crystal; space group; case; method; remark; result
ScAl2N3; I-4m2; -; PBEsol; doubtful; harmonic average of the effective mass of holes over crystal directions 1.766 m_e
TaCu3; Fm-3m; -; r2SCAN; without LO-TO splitting; highest Γ-point phonon frequency 222 cm⁻¹
double perovskite Ba2ScSbO6; -; -; r2SCAN+D3(BJ); -; volume per atom 13.8 A^3/atom
MoPt3; Pmmn; -1.6% biaxial strain in the (100) plane; MEAM (force field); without LO-TO splitting; highest Γ-point phonon frequency 249 cm⁻¹
Pt3Ni2Au; P4/mmm; -; PBEsol; -; "a-axis lattice constant 2.732 angstrom; unit cell dimension c 11.16 angstrom; density 17.92 g/cc; average nearest-neighbor distance 2.608 angstrom"
Ca2VI6; P-31m; -; LDA; -; magnetic moment 0.33 Bohr magnetons per atom
SbGa3Se4S2; Cm; -; PBEsol; -; CBM effective mass 0.63 m_e
BaZnAg3; I4mm; -; r2SCAN; -; "density 7.301 g/cc; average nearest-neighbor distance 2.808 angstrom; a-axis lattice constant 4.763 angstrom; unit cell dimension c 10.55 angstrom; mean first-shell distance ⟨R⟩ for the Ag site 2.749 angstrom"